Simulation summary

BEEF-vdW predicts that Al2B4N3As3 in Amm2 has a calculated band gap of 0.4 eV. HSE03 gives Mo$_2$S$_2$SeTe in P3m1 ((0001) in-plane biaxial strain of -3%) a calculated band gap of 1.0 eV. r2SCAN gives AgPtB in P-3m1 (uniaxial strain ε = -1% along [11-20]) a calculated band gap of 0.0 eV. r2SCAN+rVV10 predicts that Ti$_2$CoNiSi$_4$ in Pm has a calculated band gap of 0.0 eV. PBEsol+DMFT gives Pd$_3$Co in P6$_3$/mmc ((0001)-plane biaxial strain: +1.5%, cell clamped out of plane) a calculated band gap of 0.0 eV. HSE06 predicts that CuCoRhF$_6$ in P312 (++− spin pattern) (remark: doubtful: differences from other cells or methods may come from unequal k-meshes, smearings or other settings) has a calculated band gap of 1.5 eV. r2SCAN gives Mo$_5$Fe in C2/m a calculated band gap of 0.0 eV. r2SCAN+D3(BJ) predicts that α-MoB$_2$ in P6/mmm ((11-20) in-plane biaxial strain of +3%) has a calculated band gap of 0.0 eV. When unstrained MoB2 (hexagonal, P6/mmm) is measured, the band gap is 0 eV (metallic, no gap). DSH gives C$_6$H$_{16}$Al$_2$Cl$_4$N$_2$ in P-1 (external pressure of 1 GPa) a calculated band gap of 9.2 eV. PBEsol+DMFT predicts that V$_2$CrRu$_9$ in P4/mmm has a calculated band gap of 0.0 eV. r2SCAN gives BaCoC$_2$O$_6$ in R-3m a calculated band gap of 0.0 eV. r2SCAN predicts that Li$_3$AsS$_3$Te in R3m has a calculated band gap of 1.8 eV. HSE06 gives Na$_2$NiPbO$_4$ in P2/m a calculated band gap of 2.2 eV. DSH gives Rb$_2$GeClBr$_5$ in I4mm ((001)-plane biaxial strain: +2.4%, cell clamped out of plane) a calculated band gap of 3.8 eV. LDA predicts that Rh6PdPt in Cmmm has a calculated band gap of 0.0 eV. LAK predicts that HfGeO$_4$ in Cmmm ((100) in-plane biaxial strain of -3.6%) has a calculated band gap of 2.6 eV.